DFT results

low-cristobalite SiO2 (101) facet terminated by single silanols at 4.9/nm², Si atom (in a molecule with no bond to the surface; bonded to 2 H and 2 N) of intact adsorbed SiH2(NHtBu)2, coverage 0.61 × 10¹⁴ cm⁻²; r²SCAN+rVV10; shortest Si–H bond: 1.47 Å; longest Si–H bond: 1.48 Å; shortest Si–N bond: 1.73 Å; longest Si–N bond: 1.76 Å; height h above the top non-H atom of the adsorbate-free slab: 1.9 Å
pristine NiSi(010) in the Pnma setting with b as the smallest lattice parameter, Si atom (bonded to 3 H, and to 2 Ni of the surface; one of 2 alike) of intact adsorbed Si2H6, coverage 0.89 × 10¹⁴ cm⁻²; r²SCAN+rVV10 (remark: the thin slab distorts; the surface is metastable, as it has a lower form; at best metastable, as a reacted form is lower); shortest Si–H bond: 1.49 Å; longest Si–H bond: 1.63 Å; shortest Si–Ni_surf bond distance: 2.30 Å; maximum Si–Ni bond distance to the substrate: 2.34 Å; height h above the top non-H atom of the adsorbate-free slab: 2.1 Å
bare Cu(111) surface, Si atom (bonded to 3 H, and to 2 Cu of the surface) of intact adsorbed Si2H6, coverage 1.14 × 10¹⁴ cm⁻²; r²SCAN+rVV10 (remark: partly dissociated, with a bond stretched by over 18%; at best metastable, as a reacted form is lower); shortest Si–H bond: 1.49 Å; longest Si–H bond: 1.62 Å; shortest Si–Cu_surf bond distance: 2.33 Å; maximum Si–Cu bond distance to the substrate: 2.34 Å; height h above the top non-H atom of the adsorbate-free slab: 2.0 Å
ZrO2(-111) (monoclinic, clean surface), Si atom (in SiH3; bonded to 3 H, and to 2 Zr of the surface) of reacted Si2H6 (split into SiH3 (on O) and SiH3 (on Zr)), coverage 0.75 × 10¹⁴ cm⁻²; r²SCAN+rVV10 (remark: other products may be lower); shortest Si–H bond: 1.50 Å; longest Si–H bond: 1.56 Å; shortest Si–Zr_surf bond distance: 2.85 Å; maximum Si–Zr bond distance to the substrate: 3.20 Å; height h above the top non-H atom of the adsorbate-free slab: 1.4 Å
amorphous InGaZnO4 with 6.9 OH groups/nm², Si atom (bonded to 3 H and N, and to O of the surface) of intact adsorbed trisilylamine, coverage 0.86 × 10¹⁴ cm⁻²; r²SCAN+rVV10 (remark: one small patch, and a learned potential made the glass; the surface is metastable, as it has a lower form; at best metastable, as a reacted form is lower); shortest Si–H bond: 1.48 Å; longest Si–H bond: 1.49 Å; length of the Si–N bond: 1.87 Å; Si–O bond length to the surface: 2.00 Å; height h above the top non-H atom of the adsorbate-free slab: 0.5 Å
hydroxylated monoclinic HfO2(-111), with 2.3 terminal OH and 2.3 bridging OH per nm², Si atom (bonded to 3 H, and to O of the surface) of intact adsorbed SiH4, coverage 0.76 per nm²; r²SCAN+rVV10; shortest Si–H bond: 1.47 Å; longest Si–H bond: 1.61 Å; Si–O bond length to the surface: 1.71 Å; height h above the top non-H atom of the adsorbate-free slab: 0.5 Å
amorphous Si3N4 with areal densities of 4.3 × 10¹⁴ NH2/cm² and 4.3 × 10¹⁴ NH/cm², Si atom (bonded to 2 H and 2 Cl, and to N of the surface) of intact adsorbed SiH2Cl2, coverage 0.86 × 10¹⁴ cm⁻²; r²SCAN+rVV10 (remark: one small patch, and a learned potential made the glass; the surface is metastable, as it has a lower form); shortest Si–H bond: 1.47 Å; longest Si–H bond: 1.48 Å; shortest Si–Cl bond: 2.09 Å; longest Si–Cl bond: 2.22 Å; Si–N bond length to the surface: 2.06 Å; height h above the top non-H atom of the adsorbate-free slab: 0.1 Å